Calculated properties

## m-zirconia, C atom occupying an O lattice site paired with a Si atom occupying a Zr lattice site, minimum-energy configuration at every charge state
r2SCAN results
remark: not checked against measurements
defect relaxation volume in charge state +2 at EF = E_VBM: -2.7 Å^3
Ω_rel for q = +2 with EF at the conduction-band minimum: -2.5 Å^3
dΔE_f/dε for (001) in-plane biaxial strain (positive in tension), q = +2, εF = 0 at the VBM: -32 meV/%
strain derivative of the defect formation energy under uniaxial tension along [100], charge state +2, Fermi level at the VBM: -40 meV/%

## rutile tin dioxide, Nb atom occupying a Sn lattice site paired with a missing Sn atom, in the lowest-energy configuration along its migration path
HSE06 results
remark: not checked against measurements
defect relaxation volume in charge state -3 at EF = E_VBM: 8.1 Å^3
Ω_rel for q = -3 with EF at the conduction-band minimum: -18.3 Å^3

## monoclinic HfO2 [P21/c], Lu on Hf's site next to interstitial Cu, in its lowest form at each charge
HSE06 results
remark: not checked against measurements
defect relaxation volume in charge state +2 at EF = E_VBM: 12.0 Å^3
Ω_rel for q = +2 with EF at the conduction-band minimum: 12.2 Å^3
dΔE_f/dε for (001) in-plane biaxial strain (positive in tension), q = +2, εF = 0 at the VBM: -228 meV/%
strain derivative of the defect formation energy under uniaxial tension along [100], charge state +2, Fermi level at the VBM: -98 meV/%

## wurtzite beryllium oxide, Li atom occupying a Be lattice site paired with a missing Be atom, in the lowest-energy configuration along its migration path
HSE06 results
remark: the pair may not be bound; a rival form or path lies close; not checked against measurements
defect relaxation volume in charge state -3 at EF = E_VBM: 12.2 Å^3
Ω_rel for q = -3 with EF at the conduction-band minimum: -11.9 Å^3

## 4H-SiC [P63mc], interstitial N next to interstitial N, in its lowest form at each charge
HSE06 results
remark: not checked against measurements
defect relaxation volume for q = 0: 18.3 Å^3
slope of the defect formation energy versus biaxial strain in the (001) plane (tensile positive) for charge state 0: -502 meV/%
lowest slope of formation energy vs. tensile strain among defect orientations, uniaxial stress along [100], charge 0: -387 meV/%
strain derivative of the defect formation energy for uniaxial stress along [100] (tensile strain positive), charge state 0, maximum over defect orientations: -87 meV/%

## MgO [Fm-3m], Ti on Mg's site next to a vacancy of O, in its lowest form at each charge
r2SCAN results
remark: not checked against measurements
defect relaxation volume for q = 0: 4.4 Å^3

## cubic calcium fluoride, native F interstitial paired with a native F interstitial, minimum-energy configuration at every charge state
HSE06 results
remark: the spin is unsure; not checked against measurements
defect relaxation volume in charge state +1 at EF = E_VBM: 20.8 Å^3
Ω_rel for q = +1 with EF at the conduction-band minimum: 33.0 Å^3

## alpha-quartz silica [P3_221, #154], Ga atom occupying a Si lattice site paired with a N atom occupying an O lattice site, minimum-energy configuration at every charge state
HSE06 results
remark: not checked against measurements
defect relaxation volume for q = 0: 15.3 Å^3

## zinc blende cadmium telluride, missing Cd atom paired with a H interstitial, minimum-energy configuration at every charge state
DD-r2SCAN results
remark: not checked against measurements
defect relaxation volume in charge state +1 at EF = E_VBM: 9.7 Å^3
Ω_rel for q = +1 with EF at the conduction-band minimum: 23.0 Å^3
minimum dE_f/dε over defect orientations for biaxial tensile strain in the (001) plane, q = +1, EF at the VBM: -47 meV/%
maximum dE_f/dε over defect orientations for biaxial tensile strain in the (001) plane, q = +1, EF at the VBM: 43 meV/%
strain sensitivity of the defect formation energy under [110] uniaxial tensile stress, signed minimum over orientations (q = +1, Fermi level at VBM): -28 meV/%
maximum strain derivative of the defect formation energy over orientations, uniaxial tension along [110], charge state +1, Fermi level at the VBM: 35 meV/%

## zinc blende indium phosphide [F-43m, #216], Be atom occupying an In lattice site paired with a N atom occupying a P lattice site, minimum-energy configuration at every charge state
r2SCAN results
remark: the pair may not be bound
defect relaxation volume in charge state -1 at EF = E_VBM: -50.6 Å^3
Ω_rel for q = -1 with EF at the conduction-band minimum: -64.3 Å^3
dΔE_f/dε for (001) in-plane biaxial strain (positive in tension), q = -1, εF = 0 at the VBM: 196 meV/%
strain sensitivity of the defect formation energy under [110] uniaxial tensile stress, signed minimum over orientations (q = -1, Fermi level at VBM): 86 meV/%
maximum strain derivative of the defect formation energy over orientations, uniaxial tension along [110], charge state -1, Fermi level at the VBM: 108 meV/%

## tetragonal IrO2 (iridium oxide) [P4_2/mnm, #136], P hopping between interstitial positions, top of the minimum-energy path for diffusion along [001], 4 O and 4 Ir in the coordination shell of P
r2SCAN results
remark: rough, from a coarse k-mesh
V_rel: 9.3 Å^3

## zinc-blende GaAs [F-43m], Pt on Ga's site, in its lowest form at each charge
r2SCAN results
remark: the spin is unsure
defect relaxation volume in charge state -1 at EF = E_VBM: 0.0 Å^3
Ω_rel for q = -1 with EF at the conduction-band minimum: -17.7 Å^3
minimum dE_f/dε over defect orientations for biaxial tensile strain in the (001) plane, q = -1, EF at the VBM: -38 meV/%
maximum dE_f/dε over defect orientations for biaxial tensile strain in the (001) plane, q = -1, EF at the VBM: 19 meV/%
strain sensitivity of the defect formation energy under [110] uniaxial tensile stress, signed minimum over orientations (q = -1, Fermi level at VBM): -57 meV/%
maximum strain derivative of the defect formation energy over orientations, uniaxial tension along [110], charge state -1, Fermi level at the VBM: 19 meV/%

## β-gallium oxide, Be atom occupying a Ga lattice site paired with a Ca atom occupying a Ga lattice site, minimum-energy configuration at every charge state
DD-r2SCAN results
remark: not checked against measurements
defect relaxation volume in charge state -1 at EF = E_VBM: 5.0 Å^3
Ω_rel for q = -1 with EF at the conduction-band minimum: -2.2 Å^3

## HfZrO4 [Pc], Al on Hf's site next to Ti on Hf's site, an ordered alloy, in its lowest form at each charge
DD-r2SCAN results
remark: not checked against measurements
defect relaxation volume in charge state -2 at EF = E_VBM: -0.4 Å^3
Ω_rel for q = -2 with EF at the conduction-band minimum: -4.7 Å^3

## w-aluminum nitride, B atom occupying an Al lattice site paired with a Ca atom occupying an Al lattice site, minimum-energy configuration at every charge state
DD-r2SCAN results
remark: not checked against measurements
defect relaxation volume in charge state -1 at EF = E_VBM: 6.5 Å^3
Ω_rel for q = -1 with EF at the conduction-band minimum: -0.5 Å^3
dΔE_f/dε for (001) in-plane biaxial strain (positive in tension), q = -1, εF = 0 at the VBM: -357 meV/%
strain sensitivity of the defect formation energy under [100] uniaxial tensile stress, signed minimum over orientations (q = -1, Fermi level at VBM): -176 meV/%
maximum strain derivative of the defect formation energy over orientations, uniaxial tension along [100], charge state -1, Fermi level at the VBM: -28 meV/%

## zinc-blende GaP [F-43m], Mg on Ga's site next to Te on P's site, in its lowest form at each charge
HSE06 results
remark: not checked against measurements
defect relaxation volume for q = 0: 21.1 Å^3
slope of the defect formation energy versus biaxial strain in the (001) plane (tensile positive) for charge state 0: -132 meV/%
lowest slope of formation energy vs. tensile strain among defect orientations, uniaxial stress along [110], charge 0: -74 meV/%
strain derivative of the defect formation energy for uniaxial stress along [110] (tensile strain positive), charge state 0, maximum over defect orientations: -55 meV/%

## alpha-Al2O3 [R-3c], C on Al's site next to Mg on Al's site, in its lowest form at each charge
DD-r2SCAN results
remark: not checked against measurements
defect relaxation volume in charge state -1 at EF = E_VBM: 3.6 Å^3
Ω_rel for q = -1 with EF at the conduction-band minimum: -4.5 Å^3

## A-type lanthanum oxide, Hf atom occupying a La lattice site paired with an Y atom occupying a La lattice site, minimum-energy configuration at every charge state
HSE06 results
remark: not checked against measurements
defect relaxation volume in charge state -1 at EF = E_VBM: 0.2 Å^3
Ω_rel for q = -1 with EF at the conduction-band minimum: -0.6 Å^3
dΔE_f/dε for (001) in-plane biaxial strain (positive in tension), q = -1, εF = 0 at the VBM: 93 meV/%
strain sensitivity of the defect formation energy under [100] uniaxial tensile stress, signed minimum over orientations (q = -1, Fermi level at VBM): -35 meV/%
maximum strain derivative of the defect formation energy over orientations, uniaxial tension along [100], charge state -1, Fermi level at the VBM: 43 meV/%

## zinc blende aluminum arsenide [F-43m, #216], Ni atom occupying an Al lattice site, minimum-energy configuration at every charge state
HSE06 results
remark: not checked against measurements
defect relaxation volume in charge state -1 at EF = E_VBM: -1.9 Å^3
Ω_rel for q = -1 with EF at the conduction-band minimum: 1.5 Å^3
dΔE_f/dε for (001) in-plane biaxial strain (positive in tension), q = -1, εF = 0 at the VBM: 9 meV/%
strain sensitivity of the defect formation energy under [110] uniaxial tensile stress, signed minimum over orientations (q = -1, Fermi level at VBM): -8 meV/%
maximum strain derivative of the defect formation energy over orientations, uniaxial tension along [110], charge state -1, Fermi level at the VBM: 17 meV/%

## cubic Y2O3 [Ia-3], Ge on Y's site next to N on O's site, in its lowest form at each charge
HSE06 results
remark: not checked against measurements
defect relaxation volume in charge state -2 at EF = E_VBM: 11.4 Å^3
Ω_rel for q = -2 with EF at the conduction-band minimum: 2.1 Å^3
minimum dE_f/dε over defect orientations for biaxial tensile strain in the (001) plane, q = -2, EF at the VBM: -116 meV/%
maximum dE_f/dε over defect orientations for biaxial tensile strain in the (001) plane, q = -2, EF at the VBM: -101 meV/%
strain sensitivity of the defect formation energy under [110] uniaxial tensile stress, signed minimum over orientations (q = -2, Fermi level at VBM): -70 meV/%
maximum strain derivative of the defect formation energy over orientations, uniaxial tension along [110], charge state -2, Fermi level at the VBM: -16 meV/%

## cubic Al (aluminum) [Fm-3m, #225], S–vacancy complex, S adjacent to 9 Al
r2SCAN results
remark: rough, from a coarse k-mesh
V_rel: 3.6 Å^3

## C [Fd-3m], Mg on C's site next to Sn on C's site, in its lowest form at each charge
HSE06 results
defect relaxation volume in charge state +1 at EF = E_VBM: 22.0 Å^3
Ω_rel for q = +1 with EF at the conduction-band minimum: 22.9 Å^3
minimum dE_f/dε over defect orientations for biaxial tensile strain in the (001) plane, q = +1, EF at the VBM: -1169 meV/%
maximum dE_f/dε over defect orientations for biaxial tensile strain in the (001) plane, q = +1, EF at the VBM: -1123 meV/%
strain sensitivity of the defect formation energy under [110] uniaxial tensile stress, signed minimum over orientations (q = +1, Fermi level at VBM): -757 meV/%
maximum strain derivative of the defect formation energy over orientations, uniaxial tension along [110], charge state +1, Fermi level at the VBM: -401 meV/%

## cubic zinc telluride, Ni atom occupying a Zn lattice site, minimum-energy configuration at every charge state
DD-r2SCAN results
remark: not checked against measurements
defect relaxation volume in charge state -1 at EF = E_VBM: -8.5 Å^3
Ω_rel for q = -1 with EF at the conduction-band minimum: -25.4 Å^3
dΔE_f/dε for (001) in-plane biaxial strain (positive in tension), q = -1, εF = 0 at the VBM: 25 meV/%
strain sensitivity of the defect formation energy under [110] uniaxial tensile stress, signed minimum over orientations (q = -1, Fermi level at VBM): 6 meV/%
maximum strain derivative of the defect formation energy over orientations, uniaxial tension along [110], charge state -1, Fermi level at the VBM: 18 meV/%

## diamond cubic silicon [Fd-3m, #227], substitutional Au atom paired with a substitutional Se atom, minimum-energy configuration at every charge state
HSE06 results
remark: the spin is unsure
defect relaxation volume in charge state +1 at EF = E_VBM: 9.0 Å^3
Ω_rel for q = +1 with EF at the conduction-band minimum: 6.2 Å^3
dΔE_f/dε for (001) in-plane biaxial strain (positive in tension), q = +1, εF = 0 at the VBM: -69 meV/%
strain sensitivity of the defect formation energy under [110] uniaxial tensile stress, signed minimum over orientations (q = +1, Fermi level at VBM): -59 meV/%
maximum strain derivative of the defect formation energy over orientations, uniaxial tension along [110], charge state +1, Fermi level at the VBM: -6 meV/%

## c-boron nitride, O atom occupying a N lattice site paired with a Si atom occupying a B lattice site, minimum-energy configuration at every charge state
r2SCAN results
remark: the pair may not be bound; not checked against measurements
defect relaxation volume in charge state +2 at EF = E_VBM: 7.9 Å^3
Ω_rel for q = +2 with EF at the conduction-band minimum: 9.0 Å^3
dΔE_f/dε for (001) in-plane biaxial strain (positive in tension), q = +2, εF = 0 at the VBM: -305 meV/%
strain sensitivity of the defect formation energy under [110] uniaxial tensile stress, signed minimum over orientations (q = +2, Fermi level at VBM): -168 meV/%
maximum strain derivative of the defect formation energy over orientations, uniaxial tension along [110], charge state +2, Fermi level at the VBM: -139 meV/%

## bixbyite indium oxide, Sn atom occupying an In lattice site paired with a native O interstitial, minimum-energy configuration at every charge state
r2SCAN results
remark: the pair may not be bound; not checked against measurements
defect relaxation volume in charge state +2 at EF = E_VBM: 8.9 Å^3
Ω_rel for q = +2 with EF at the conduction-band minimum: 19.7 Å^3

## wurtzite ZnO [P63mc], Cu on Zn's site next to S on O's site, in its lowest form at each charge
DD-r2SCAN results
remark: not checked against measurements
defect relaxation volume in charge state +1 at EF = E_VBM: 12.2 Å^3
Ω_rel for q = +1 with EF at the conduction-band minimum: 14.7 Å^3
dΔE_f/dε for (001) in-plane biaxial strain (positive in tension), q = +1, εF = 0 at the VBM: -159 meV/%
strain sensitivity of the defect formation energy under [100] uniaxial tensile stress, signed minimum over orientations (q = +1, Fermi level at VBM): -70 meV/%
maximum strain derivative of the defect formation energy over orientations, uniaxial tension along [100], charge state +1, Fermi level at the VBM: -30 meV/%

## zinc-blende GaSb [F-43m], B on Ga's site next to a vacancy of Ga, in the lowest form on its migration path
HSE06 results
remark: not checked against measurements
defect relaxation volume in charge state -3 at EF = E_VBM: -44.9 Å^3
Ω_rel for q = -3 with EF at the conduction-band minimum: -118.4 Å^3

## β-silicon nitride [P6_3/m, #176], Al atom occupying a Si lattice site paired with a B atom occupying a Si lattice site, minimum-energy configuration at every charge state
DD-r2SCAN results
remark: the pair may not be bound; not checked against measurements
defect relaxation volume in charge state -2 at EF = E_VBM: -1.8 Å^3
Ω_rel for q = -2 with EF at the conduction-band minimum: -6.3 Å^3
dΔE_f/dε for (001) in-plane biaxial strain (positive in tension), q = -2, εF = 0 at the VBM: 75 meV/%
strain sensitivity of the defect formation energy under [100] uniaxial tensile stress, signed minimum over orientations (q = -2, Fermi level at VBM): -1 meV/%
maximum strain derivative of the defect formation energy over orientations, uniaxial tension along [100], charge state -2, Fermi level at the VBM: 40 meV/%

## rhombohedral LaAlO3 [R-3c], Si on Al's site next to a vacancy of O, in its lowest form at each charge
HSE06 results
remark: rough, as the host's stress is far from linear; the pair may not be bound; not checked against measurements
defect relaxation volume in charge state +2 at EF = E_VBM: -3.1 Å^3
Ω_rel for q = +2 with EF at the conduction-band minimum: -6.1 Å^3

## LiAl [Fd-3m], rearranged defect that replaces one Al with C
r2SCAN results
remark: may depend on the cell's size
relaxation volume in a 256-site supercell: 5.9 Å^3
d_min(defect–Al): 1.93 angstrom

## orthorhombic Si2N2O (disilicon dinitride oxide) [Cmc2_1, #36], P interstitial, in the lowest-energy configuration along its migration path
r2SCAN results
remark: not checked against measurements
defect relaxation volume in charge state +1 at EF = E_VBM: 5.8 Å^3
Ω_rel for q = +1 with EF at the conduction-band minimum: 16.4 Å^3